DFT results

optB88-vdW run on Bi3Se4 (R-3m), Ca substituting for Bi (site 2 of 2), 1 in 12 finished: N(E) within ~0.4 eV of E_F = 0.318 states/eV per atom
PBEsol+U run on wolframite-type FeVO4 (P2/c) (remark: not the ground state) finished: conduction-band effective mass = 1.47 m₀
PET-OMat-S (machine-learned potential) run on Cr6LaS8 (R-3), neutral point defect B_{i}, 30-atom supercell, referenced to the pure elements finished: formation energy = 1.98 eV
HSEsol run on Al2O6Sr3 (I4/mmm), point defect P_{O} (next to 2 Al), 1 of 24 replaced finished: calculated largest gap near E_F = 1.867 eV, calculated highest occupied to lowest unoccupied eigenvalue gap = 1.867 eV, net spin magnetic moment per cell = 1 μB, maximum site-projected spin moment = 0.438 μB [lab value: undoped Al2O6Sr3 (Pa-3): band gap = 6.3 eV]
MS-B86bl run on NbNi2Zn3 (P4/mmm), point defect Pt_{Ni}, 1 of 8 replaced (remark: doubtful: it includes the strain energy of another functional's geometry) finished: energy of substitution = -0.63 eV
DFT (LDA) run on AlO6Ta2 (100) (P4_2/mnm), d_slab = 9.3 Å finished: electron affinity = 4.58 eV
PBEsol+DMFT run on CoPt (10-10) (P-3m1), d_slab = 6.9 Å finished: calculated electronic band gap = 0.00 eV [lab value: bulk CoPt (P4/mmm): band gap = 0 eV (metallic, no gap)]
DFT-PBEsol run on Ca2BeN2 (I4/mmm), (100) surface, 5.3 Å film finished: WF = 3.47 eV